Computed values

Q: What does r²SCAN give for tetragonal Sc$_{5}$Ni$_{2}$Cu (I4/mcm, #140) (remark: elastically unstable)?
A: The density is 4.54 g/cm³.

Task: estimate the r²SCAN result for orthorhombic Ca$_{2}$InAlS$_{5}$ (Cmc2$_{1}$, #36).
Answer: mean Bader charge (Ca) 1.56 e, mean Bader charge (In) 1.43 e, mean Bader charge (Al) 2.35 e and mean Bader charge (S) -1.38 e

Task: estimate the r²SCAN result for BaLaInO4 (Pca21).
Answer: elastic constant (C11) 163 GPa, elastic constant (C12) 82.6 GPa, elastic constant (C13) 101 GPa, elastic constant (C22) 155 GPa, elastic constant (C23) 75.3 GPa and elastic constant (C33) 159 GPa

Task: estimate the r²SCAN result for monoclinic Sc$_{2}$Nb$_{3}$Ge$_{4}$ (P2$_{1}$/c, #14).
Answer: plasma frequency 2.42 eV, rms Fermi velocity 3.03 ×10⁵ m/s, resistivity times mean free path 27.1 ×10⁻¹⁶ Ω m², lowest plasma frequency 2.26 eV, highest plasma frequency 2.61 eV and resistivity times mean free path along best axis 23.3 ×10⁻¹⁶ Ω m²

Q: What does r2SCAN+rVV10 shifted to the HSE06 gap give for monoclinic C$_{8}$H$_{12}$CaN$_{2}$O$_{8}$ (P2$_{1}$/c, #14)?
A: The refractive index at long wavelengths is 1.64, the electronic permittivity is 2.69, the refractive index at 589 nm is 1.66, the birefringence at long wavelengths is 0.103, the birefringence at 589 nm is 0.106 and the Abbe number is 51.

Q: What does r²SCAN give for trigonal Pt$_{2}$SnSe$_{3}$ (P$\bar{3}$m1, #164)?
A: The states at the Fermi level per eV per atom of its element (Pt 5d) is 0.41, the states at the Fermi level per eV per atom of its element (Sn 5s) is 0.038, the states at the Fermi level per eV per atom of its element (Sn 5p) is 0.83 and the states at the Fermi level per eV per atom of its element (Se 4p) is 0.31.

Task: estimate the r²SCAN result for tetragonal LaIrPdSb$_{2}$ (P4/nmm, #129).
Answer: states at the Fermi level 0.37 per eV per atom

Task: estimate the r2SCAN+U+rVV10 shifted to the HSE06 gap result for triclinic FeAuBrCl$_{3}$ (P1, #1).
Answer: refractive index at 589 nm (at 49° from b) 2.08, refractive index at 589 nm (at 39° from a) 2.30 and refractive index at 589 nm (at 54° from c) 2.42

Task: estimate the r²SCAN result for Al2Co2Cu2HfTi (#115).
Answer: quadrupole coupling size (Ti) 3.72 MHz, highest NQR line (Ti) 0.796 MHz, field gradient Vzz (Co) -0.82 ×10²¹ V/m², field gradient's asymmetry (Co) 0.22, quadrupole coupling size (Co) 8.30 MHz and highest NQR line (Co) 1.77 MHz

Q: What does r²SCAN give for tetragonal Cr$_{2}$FeCo$_{9}$ (P4/mmm, #123)?
A: The interband ε2 (0.5 eV) is 98, the interband ε2 (0.75 eV) is 60, the interband ε2 (1 eV) is 52, the interband ε2 (1.25 eV) is 46, the interband ε2 (1.5 eV) is 46 and the interband ε2 (2 eV) is 30.

Task: estimate the r²SCAN result for tetragonal Sc$_{4}$Pd$_{3}$Ag (P4/mmm, #123).
Answer: colour CIELAB (L*) 70, colour CIELAB (a*) 11, colour CIELAB (b*) 26 and colour CIELAB (C*) 28

Q: What does r2SCAN+rVV10 give for monoclinic CaHg$_{2}$Br$_{6}$ (C2/c, #15)?
A: The calculated least direct gap is 2.21 eV and the calculated band gap with spin-orbit coupling is 2.09 eV.

Task: estimate the r²SCAN result for monoclinic Co$_{3}$Te$_{2}$Se$_{2}$ (C2/m, #12).
Answer: mean Bader basin volume (Co) 11.3 Å³, mean Bader basin volume (Te) 25.9 Å³ and mean Bader basin volume (Se) 22.5 Å³

Task: estimate the r2SCAN+U result for monoclinic BaCuCrF$_{7}$ (Cc, #9).
Answer: field gradient Vzz (Ba) -7.54 ×10²¹ V/m², field gradient's asymmetry (Ba) 0.41, quadrupole coupling size (Ba) 43.0 MHz, highest NQR line (Ba) 22.1 MHz, field gradient Vzz (Cu) 27.4 ×10²¹ V/m² and field gradient's asymmetry (Cu) 0.10

Task: estimate the r2SCAN+U result for monoclinic Fr$_{5}$PuO$_{6}$ (C2/m, #12).
Answer: formation energy -2.0 eV per atom

Q: What does r2SCAN+U+rVV10 give for triclinic KTiI$_{3}$ (P1, #1)?
A: The magnetic moment is 0.1 μB per atom.

Task: estimate the r²SCAN result for tetragonal SrAg$_{8}$In$_{4}$ (I4/mmm, #139).
Answer: absorption of a small sphere in water (400 to 700 nm) 18 μm²/μm³ and absorption of a small sphere in water (700 to 1350 nm) 3.3 μm²/μm³

Task: estimate the r²SCAN result for Y6Ru5Cu (Cmmm).
Answer: formation energy -0.3 eV per atom

Q: What does r2SCAN+rVV10 give for orthorhombic Ag(NH$_{3}$)CN (Pbcm, #57)?
A: The elastic constant (C11) is 21.8 GPa, the elastic constant (C12) is 13.9 GPa, the elastic constant (C13) is 16.7 GPa, the elastic constant (C22) is 62.9 GPa, the elastic constant (C23) is 18.2 GPa and the elastic constant (C33) is 33.1 GPa.

Task: estimate the r²SCAN result for tetragonal CaHfIr (P4/nmm, #129).
Answer: states at Fermi level with spin-orbit coupling 1.27 per eV per atom and cohesive energy with spin-orbit coupling 5.50 eV/atom

Task: estimate the r²SCAN result for trigonal BaMgZn$_{2}$Ga$_{2}$ (P$\bar{3}$m1, #164).
Answer: quadrupole coupling size (Mg) 0.470 MHz, highest NQR line (Mg) 0.141 MHz, field gradient Vzz (Zn) 4.42 ×10²¹ V/m², field gradient's asymmetry (Zn) 0.00, quadrupole coupling size (Zn) 13.0 MHz and highest NQR line (Zn) 3.91 MHz

Q: What does r2SCAN+U give for monoclinic CoGa$_{2}$F$_{9}$ (C2/m, #12)?
A: The nearest neighbours (Co–F) is 1.85 Å and the nearest neighbours (Ga–F) is 1.86 Å.

Task: estimate the r²SCAN result for orthorhombic CeBeH$_{5}$ (Imm2, #44).
Answer: site moments (Ce) 0.91 μB

Task: estimate the r²SCAN result for the 99Ru Mössbauer spectrum of tetragonal TaVMoRu (P4mm, #99).
Answer: isomer shift against Ru metal (Ru) -0.01 mm/s, quadrupole coupling (Ru) -0.39 mm/s, field gradient Vzz (Ru) -5.00 ×10²¹ V/m² and field gradient's asymmetry (Ru) 0.00

Task: estimate the r²SCAN result for orthorhombic YNi$_{5}$Si$_{3}$ (Pnma, #62) (remark: metallic, and in good metals electrons carry most of the heat).
Answer: bulk over shear modulus 2.36, longitudinal sound speed 6.43 km/s, transverse sound speed 3.35 km/s, mean sound speed 3.75 km/s, Debye temperature 477 K and minimum lattice thermal conductivity 1.3 W/(m K)

Task: estimate the r²SCAN result for Ba5Pt2Zn5 (C2/m).
Answer: electrons per atom (filled shells, Ba 5p) 6.0, band centre from the Fermi level (filled shells, Ba 5p) -14.11 eV, electrons per atom (filled shells, Pt 5d) 9.5, band centre from the Fermi level (filled shells, Pt 5d) -3.02 eV, electrons per atom (filled shells, Zn 3d) 10 and band centre from the Fermi level (filled shells, Zn 3d) -7.42 eV

Q: What does r2SCAN+U give for trigonal NaCoPuCl$_{6}$ (P$\bar{3}$1c, #163)?
A: The sizes of spin moments (with spin-orbit coupling, Co) is 2.68 μB and the sizes of spin moments (with spin-orbit coupling, Pu) is 4.56 μB.

Task: estimate the r²SCAN result for orthorhombic Nb$_{3}$Co$_{3}$Ir$_{2}$ (Pmmm, #47).
Answer: magnetic moment 0.0 μB per atom

Task: estimate the r²SCAN result for NdSmO2Cl2 (P4mm).
Answer: mean Bader basin volume (Nd) 16.9 Å³, mean Bader basin volume (Sm) 16.1 Å³, mean Bader basin volume (O) 12.5 Å³ and mean Bader basin volume (Cl) 25.6 Å³

Task: estimate the r²SCAN result for K3NdV2O8 (P21/m) (remark: elastically unstable).
Answer: density 3.69 g/cm³

Q: What does r²SCAN give for tetragonal SrPdAuGa$_{2}$ (P4/nmm, #129)?
A: The resistivity times mean free path along worst axis is 20.0 ×10⁻¹⁶ Ω m².

Task: estimate the r²SCAN result for monoclinic Y$_{4}$NSe$_{2}$S (P2/m, #10) (remark: metallic, and in good metals electrons carry most of the heat).
Answer: bulk over shear modulus 1.53, longitudinal sound speed 5.72 km/s, transverse sound speed 3.38 km/s, mean sound speed 3.75 km/s, Debye temperature 405 K and minimum lattice thermal conductivity 0.92 W/(m K)